First-principles data

We ran r²SCAN on the (110) facet of Ta<sub>2</sub>CN (Cmc2<sub>1</sub>) (8.2 Å film) and found that its DOS near E<sub>F</sub> (about ±0.2 eV) is 0.351 states/eV per atom.